In2Al2P3As (P-4m2), -1.5% uniaxial strain along [110] / PBEsol (remark: without LO-TO splitting) / top zone-centre optical mode 416 1/cm
Zn4CsP2As (P4/mmm, tetragonal), in the unit cell of CsCd4P2As / MACE-MPA-0 (machine-learned potential) (remark: without LO-TO splitting) / top zone-centre optical mode 237 1/cm
In2Al2N3P (Cm), +0.5% uniaxial strain along [001] / PBEsol (remark: without LO-TO splitting) / top zone-centre optical mode 669 1/cm
Ga3IrLa (I4mm, tetragonal) / r2SCAN (remark: without LO-TO splitting) / top zone-centre optical mode 227 1/cm